1. amorphous InGaZnO4 (cooled at 3 K/ps), O atom (bonded to 1 In, 1 Ga and 1 Zn at 1.82 to 2.03 Å), defect-free, quenched sample 2: DFT-r2SCAN (remark: such values missed their lab check; a learned potential made the glass) quadrupole coupling C_Q of ¹⁷O 5.42 MHz, field-gradient asymmetry η 0.37